Calculated properties

[r2SCAN+rVV10] GaSeBr (space group Pmn21): avg. Bader vol. (Ga) = 14.0 Å³, avg. Bader vol. (Se) = 31.0 Å³, avg. Bader vol. (Br) = 37.0 Å³
[DFT (r2SCAN)] Sr3ScTi2O9 (space group P-3m1): avg. Bader vol. (Sr) = 16.2 Å³, avg. Bader vol. (Sc) = 7.8 Å³, avg. Bader vol. (Ti) = 6.6 Å³, avg. Bader vol. (O) = 13.2 Å³
[r2SCAN+rVV10] MnP2S8 (space group P-1): avg. Bader vol. (Mn) = 9.3 Å³, avg. Bader vol. (P) = 10.1 Å³, avg. Bader vol. (S) = 26.6 Å³
[DFT (r2SCAN)] YHfFe10 (space group Pmmm): avg. Bader vol. (Y) = 14.8 Å³, avg. Bader vol. (Hf) = 14.9 Å³, avg. Bader vol. (Fe) = 14.2 Å³
[DFT (r2SCAN)] AgTeO3 (space group P21/c): avg. Bader vol. (Ag) = 20.9 Å³, avg. Bader vol. (Te) = 13.5 Å³, avg. Bader vol. (O) = 13.7 Å³
[DFT (r2SCAN)] K4NaMg3F12 (space group Im-3m): avg. Bader vol. (K) = 17.9 Å³, avg. Bader vol. (Na) = 6.9 Å³, avg. Bader vol. (Mg) = 4.4 Å³, avg. Bader vol. (F) = 14.7 Å³
[r2SCAN+rVV10] C10H17NO5S (space group P-1): avg. Bader vol. (C) = 7.8 Å³, avg. Bader vol. (H) = 6.2 Å³, avg. Bader vol. (O) = 16.5 Å³, avg. Bader vol. (N) = 12.4 Å³, avg. Bader vol. (S) = 4.2 Å³
[DFT (r2SCAN)] PdGaSn (space group F-43m): avg. Bader vol. (Pd) = 20.8 Å³, avg. Bader vol. (Ga) = 17.2 Å³, avg. Bader vol. (Sn) = 21.9 Å³
[r2SCAN+rVV10] Cs2BiSb2 (space group Fmmm): avg. Bader vol. (Cs) = 42.8 Å³, avg. Bader vol. (Bi) = 50.8 Å³, avg. Bader vol. (Sb) = 49.7 Å³
[r2SCAN+rVV10] C30H36B2O4 (space group P-1): avg. Bader vol. (C) = 9.7 Å³, avg. Bader vol. (H) = 6.9 Å³, avg. Bader vol. (B) = 2.2 Å³, avg. Bader vol. (O) = 15.0 Å³
[DFT (r2SCAN)] Nb6VRh (space group I4/mmm): avg. Bader vol. (Nb) = 16.8 Å³, avg. Bader vol. (V) = 13.2 Å³, avg. Bader vol. (Rh) = 20.9 Å³
[DFT (r2SCAN)] Rh3PdZn4 (space group P4/mmm): avg. Bader vol. (Rh) = 16.2 Å³, avg. Bader vol. (Pd) = 16.5 Å³, avg. Bader vol. (Zn) = 10.6 Å³
[DFT (r2SCAN)] Ti6Ga2Al (space group P-62m): avg. Bader vol. (Ti) = 13.6 Å³, avg. Bader vol. (Ga) = 23.1 Å³, avg. Bader vol. (Al) = 23.0 Å³
[r2SCAN+rVV10] Rb2Hg2PdBr2Cl6 (space group C2/m): avg. Bader vol. (Rb) = 26.8 Å³, avg. Bader vol. (Hg) = 22.6 Å³, avg. Bader vol. (Pd) = 19.0 Å³, avg. Bader vol. (Br) = 34.8 Å³, avg. Bader vol. (Cl) = 29.1 Å³
[r2SCAN+rVV10] La6Bi3Sb2Se (space group C2/m): avg. Bader vol. (La) = 24.7 Å³, avg. Bader vol. (Bi) = 46.1 Å³, avg. Bader vol. (Sb) = 44.7 Å³, avg. Bader vol. (Se) = 37.3 Å³
[DFT (r2SCAN)] YbAlO3 (space group Pnma): avg. Bader vol. (Yb) = 11.5 Å³, avg. Bader vol. (Al) = 3.1 Å³, avg. Bader vol. (O) = 11.7 Å³
[r2SCAN+rVV10] AsF3 (space group Pna21): avg. Bader vol. (As) = 14.4 Å³, avg. Bader vol. (F) = 15.2 Å³
[DFT (r2SCAN)] Y2Rh3CuGa4 (space group P-4m2): avg. Bader vol. (Y) = 15.5 Å³, avg. Bader vol. (Rh) = 22.1 Å³, avg. Bader vol. (Cu) = 15.1 Å³, avg. Bader vol. (Ga) = 15.5 Å³
[r2SCAN+U] Ca2CeMoO6 (space group P21/c): avg. Bader vol. (Ca) = 12.0 Å³, avg. Bader vol. (Ce) = 15.4 Å³, avg. Bader vol. (Mo) = 10.6 Å³, avg. Bader vol. (O) = 14.0 Å³
[DFT (r2SCAN)] Mn2ZnN (space group C2/m): avg. Bader vol. (Mn) = 10.7 Å³, avg. Bader vol. (Zn) = 16.2 Å³, avg. Bader vol. (N) = 10.0 Å³
[DFT (r2SCAN)] NbV2Ga3 (space group Cmmm): avg. Bader vol. (Nb) = 16.1 Å³, avg. Bader vol. (V) = 11.9 Å³, avg. Bader vol. (Ga) = 16.5 Å³
[DFT (r2SCAN)] Nb3WMn8 (space group P3m1): avg. Bader vol. (Nb) = 15.7 Å³, avg. Bader vol. (W) = 19.6 Å³, avg. Bader vol. (Mn) = 13.2 Å³
[r2SCAN+rVV10] C10H10Cl2N6O2Zn (space group P21/m): avg. Bader vol. (Zn) = 11.7 Å³, avg. Bader vol. (C) = 8.2 Å³, avg. Bader vol. (O) = 16.9 Å³, avg. Bader vol. (N) = 14.7 Å³, avg. Bader vol. (H) = 4.6 Å³, avg. Bader vol. (Cl) = 33.0 Å³
[DFT (r2SCAN)] Mn2NiN (space group P63/mmc): avg. Bader vol. (Mn) = 9.7 Å³, avg. Bader vol. (Ni) = 14.3 Å³, avg. Bader vol. (N) = 9.5 Å³
[DFT (r2SCAN)] HoPdSn (space group Pnma): avg. Bader vol. (Ho) = 17.0 Å³, avg. Bader vol. (Pd) = 23.6 Å³, avg. Bader vol. (Sn) = 24.5 Å³
[DFT (r2SCAN)] Lu7Pd2Te2 (space group Imm2): avg. Bader vol. (Lu) = 19.4 Å³, avg. Bader vol. (Pd) = 34.7 Å³, avg. Bader vol. (Te) = 37.2 Å³
[r2SCAN+rVV10] Ba2Cu (space group I4/mmm): avg. Bader vol. (Ba) = 40.4 Å³, avg. Bader vol. (Cu) = 36.2 Å³
[DFT (r2SCAN)] Ti3Ag (space group Pm-3n): avg. Bader vol. (Ti) = 13.9 Å³, avg. Bader vol. (Ag) = 25.5 Å³
[DFT (r2SCAN)] La2MnZnN (space group P4/mmm): avg. Bader vol. (La) = 23.6 Å³, avg. Bader vol. (Mn) = 18.7 Å³, avg. Bader vol. (Zn) = 27.4 Å³, avg. Bader vol. (N) = 13.3 Å³
[r2SCAN+rVV10] C12H9Cl2NO4 (space group P-1): avg. Bader vol. (C) = 9.1 Å³, avg. Bader vol. (H) = 5.1 Å³, avg. Bader vol. (O) = 16.4 Å³, avg. Bader vol. (N) = 13.2 Å³, avg. Bader vol. (Cl) = 28.7 Å³
[DFT (r2SCAN)] Ag2CdSiSe2S2 (space group C2): avg. Bader vol. (Ag) = 22.6 Å³, avg. Bader vol. (Cd) = 21.4 Å³, avg. Bader vol. (Si) = 7.4 Å³, avg. Bader vol. (Se) = 31.5 Å³, avg. Bader vol. (S) = 27.0 Å³
[DFT (r2SCAN)] Y2CuSn6 (space group Cmmm): avg. Bader vol. (Y) = 17.4 Å³, avg. Bader vol. (Cu) = 15.1 Å³, avg. Bader vol. (Sn) = 28.7 Å³